Simulation summary

1. AuSe$_2$Br$_6$ in #2: r²SCAN+rVV10 CBM effective mass 0.91 m₀